Calculated properties

Crystal	Space group	Case	Functional	Result
GaSc₃O₆	#148	-	DFT (LDA)	calculated minimum direct energy gap 4.243 eV
LiLaVO₄	#129	no spin	r2SCAN+rVV10	energy relative to the ferromagnetically initialized configuration 227.8 meV per V atom
scheelite-type hafnium silicate	#88	-	DFT-PBEsol	lowest q = 0 optical phonon frequency ν_opt (minus sign if imaginary) 148.6 1/cm
ordered Sn₀.₂Si₀.₈	#12	-	GFN1-xTB (tight binding)	Debye temperature from elastic constants 393.3 K